Computed values

Formula; Symmetry; Method; Remark; Electron effective mass m* [mₑ]
CsGaC2S6; R-3; mBJ; -; 0.91
CuAu2PS4; I-4, #82; optB88-vdW; doubtful: the gap is so narrow that the bands may be inverted; 0.09
Zn3CaSe3Te; R3m, #160; r2SCAN+D3(BJ)-ATM; -; 0.16
InCa2O3Cl; P4/nmm, #129; GGA-PBEsol; -; 0.39
CdBa4Te5; I4/mmm, #139; vdW-DF2; -; 0.19
LiAgIn2Se2S2; C2; r²SCAN; -; 0.19
Cu3AgO2; P2, #3; r²SCAN; -; 1.65
AlGaTeS2; Cmc2_1, #36; LDA; doubtful; 0.30
YLiC; F-43m, #216; LDA; -; 1.52
MoLaN3; Cmcm, #63; mBEEF; -; 1.09
InRbBr6; P1, #1; GGA-PBEsol; doubtful; 2.05
H2InBr5; P1, #1; HSE06+D3(BJ); -; 0.61
Li4AuI2Cl; P2/m; PBEsol+D3; -; 0.23
AlGaS3; Cc, #9; LDA; -; 0.30
Ca5As8; C2/m; r²SCAN; doubtful; 0.41
VCdCaO4; Cm, #8; HSE06; -; 2.23